δ-gadolinium pyrosilicate(210) surface in Pnma, No. 62, outermost layer O, subsurface O, from the bulk band edges by r2SCAN -> EA 2.92 eV
BiNiO(AsO4) in P-1, (100) surface, ending in BiO over O, from the bulk band edges by r2SCAN+U -> EA 2.51 eV